Task: estimate the PBE result for the (001) alpha-cristobalite O₂Si surface [P4₁2₁2] (5.3 Å film).
Answer: surface energy γ 1.89 J m⁻²
When O2Si (phase not stated) is measured, the mean surface energy is 0.287 J/m² (surface free energy in vacuo).

Q: What does PBE give for the (100) tetragonal BaO₄SrTi surface [I4mm] (9.8 Å film) (remark: doubtful: it includes the strain energy of another functional's geometry)?
A: The surface energy γ is 0.87 J m⁻².